Task: estimate the HSE06 on r2SCAN+rVV10 geometries result for monoclinic (P21/c) HfO2 (clamped to the polar phase's (111) plane at +3% biaxial strain, in its own lowest orientation) (remark: not checked against measurements).
Answer: calculated VBM–CBM gap 5.90 eV

Q: What does DD-PBE0 on r2SCAN+rVV10 geometries give for Zr-alloyed anatase TiO$_{2}$ with 1 Zr on the Ti sublattice per 16 formula units (relaxed to zero stress, P$\bar{4}$m2 symmetry) (remark: not checked against measurements)?
A: The calculated VBM–CBM gap is 3.54 eV.

Q: What does hybrid DFT (HSE06) give for the tetragonal (P42/nmc) phase of Hf$_{0.75}$Zr$_{0.25}$O$_{2}$ doped with Sr on 3.12% of cation sites, with 1.56% of the O sites vacant for charge compensation (relaxed lattice parameters and positions (zero stress), one Hf$_{23}$Zr$_{8}$SrO$_{63}$ SQS, no configurational averaging) (remark: not checked against measurements; the tetragonal cell is distorted, and is tetragonal only on average)?
A: The calculated VBM–CBM gap (counting any defect levels) is 5.69 eV.

Q: What does hybrid DFT (HSE06) give for barium-doped Hf$_{0.5}$Zr$_{0.5}$O$_{2}$ in the polar Pca2_1 phase, Ba on 6.25% of cation sites with compensating V_O on 3.12% of O sites (relaxed lattice parameters and positions (zero stress), one Hf$_{15}$Zr$_{15}$Ba$_{2}$O$_{62}$ SQS, no configurational averaging) (remark: not checked against measurements)?
A: The calculated VBM–CBM gap (counting any defect levels) is 5.36 eV.

Q: What does HSE06 on r2SCAN+rVV10 geometries give for the 180° domain wall on (100) in polar orthorhombic (Pca21) Zr0.75Hf0.25O2 (with the tetragonal pattern kept and the polar layers in register, cations ordered with one Hf in each 12-atom cell) (remark: not checked against measurements)?
A: The calculated VBM–CBM gap (of a single domain, on the supercell's k-mesh) is 5.60 eV, the calculated VBM–CBM gap (with the walls, on the supercell's k-mesh) is 5.40 eV, the valence-band edge shift with respect to the single domain is 0.09 eV and the conduction band minimum relative to that of a single domain is -0.11 eV.

Task: estimate the DFT (LDA) result for 4 ML MoSe$_{2}$ with layer sequence (AbA)(BcB)(AbA)(BaB) (registry given bottom first, anions in caps) (remark: not checked against measurements).
Answer: calculated VBM–CBM gap 0.84 eV

Task: estimate the HSE06 on r2SCAN+rVV10 geometries result for the tetragonal (P42/nmc) phase of ZrO$_{2}$ doped with Zn on 9.38% of cation sites, with 4.69% of the O sites vacant for charge compensation (relaxed lattice parameters and positions (zero stress), one Zr$_{29}$Zn$_{3}$O$_{61}$ SQS, no configurational averaging) (remark: not checked against measurements; the tetragonal cell is distorted, and is tetragonal only on average).
Answer: calculated VBM–CBM gap (counting any defect levels) 5.18 eV

Q: What does hybrid DFT (HSE06) give for wurtzite AlN with 8.33% Zn and 8.33% Sn on the cation sublattice (relaxed lattice parameters and positions (zero stress), one Al$_{40}$Zn$_{4}$Sn$_{4}$N$_{48}$ SQS, no configurational averaging) (remark: this method missed its lab check)?
A: The calculated VBM–CBM gap (counting any defect levels) is 3.56 eV.